Simulation summary

| Crystal | Theory | Remark | Result |
|---|---|---|---|
| elementary step Mo(CH2CHCH2)(CO)* + * → Mo(CH2CHCH2)* + CO* on Mo(321) | rev-vdW-DF2 | this method missed its lab check; the saddle has no imaginary mode on a rigid slab | forward activation barrier from the adsorbed reactant 0.82 eV |
| surface reaction PF2_ads → PF_ads + F_ads on single-crystal Ir(111) | optB88-vdW//rev-vdW-DF2 | the same calculation in rev-vdW-DF2 missed its lab check | forward activation barrier from the adsorbed reactant 1.00 eV |
| the reaction BH3* → BH2* + H* on Rh(111) | rev-vdW-DF2 | this method missed its lab check | forward activation barrier from the adsorbed reactant 0.10 eV; energy of the activated complex relative to the reactant in the gas phase -2.59 eV |
| the reaction SiH3N(CH3)2* → N(CH3)2* + SiH3* on Si/Ti-terminated C54-TiSi2(131) (axes a < b < c) | rev-vdW-DF2 | this method missed its lab check | forward activation barrier from the adsorbed reactant 0.11 eV; energy of the activated complex relative to the reactant in the gas phase -1.74 eV |
| elementary step CH3C(C)CC(CH)CH3* + * → CH3C(C)CH* + CH3CC* on Ru(10-11) | r²SCAN+rVV10//rev-vdW-DF2 | the same calculation in rev-vdW-DF2 missed its lab check | forward activation barrier from the adsorbed reactant 0.81 eV |
| dissociation of (CH3)3CN* into CH3C(CH2)(CH3)N* and H* on Si-terminated hexagonal MoSi2(10-11) | rev-vdW-DF2 | this method missed its lab check; the surface itself rearranges | forward activation barrier from the adsorbed reactant 1.72 eV |